First-principles data

1. a C vacancy near the interface of SiO2 on 4H-SiC(1-100), 5.6 Å into the 4H-SiC from interface 1, at a site bonded to 4 Si: HSE06 (remark: one site in one model; not converged with the cell's size; an unsure charge correction; this method missed its lab check) transition level above valence band of 4H-SiC (0/-3) 2.42 eV, transition level below conduction band of 4H-SiC (0/-3) 0.72 eV, transition level above valence band of amorphous SiO2 (0/-3) 4.57 eV, transition level below conduction band of amorphous SiO2 (0/-3) 2.90 eV, transition level above valence band of 4H-SiC (-3/-4) 2.63 eV, transition level below conduction band of 4H-SiC (-3/-4) 0.50 eV